Simulation summary

| crystal | space group | method | average vacancy-set energy [eV] |
|---|---|---|---|
| NbRh3 | P63/mmc | r²SCAN | 2.59 |
| ReGe2 | No. 139 | r²SCAN | -2.20 |
| WRe2Rh3 | No. 51 | r²SCAN | 3.04 |
| SrAu5 | No. 191 | r²SCAN | 0.48 |
| Zr2NbCo4Ge2Si2 | Immm | r²SCAN | 2.11 |
| NbFe2 | No. 227 | r²SCAN | 2.64 |
| Zr4Fe7Si | P-3m1 | r²SCAN | 2.79 |
| Sc2ZrGe3 | Cmcm | r²SCAN | 1.90 |
| HfZrCuZn2Al | No. 8 | r²SCAN | 1.88 |
| Sc2Fe3Co | No. 212 | r²SCAN | 2.97 |
| TiPt2 | No. 71 | r²SCAN | 1.70 |
| BaAu4Zn6 | P-6m2 | r²SCAN | 0.84 |
| MoPt2-type VPt2 | No. 71 | r²SCAN | 1.89 |
| ZrBi2 | No. 62 | r²SCAN+rVV10 | 0.86 |
| Hf2NbCo3 | No. 166 | r²SCAN | 2.08 |
| L21 Ni2ZrSn | - | r²SCAN | 0.37 |